{"formula": "Hf2SnSb3", "sg": "P-4m2", "case": "(111) surface", "xc": "r2SCAN+rVV10", "surface energy per unit area [J/m^2]": 0.98}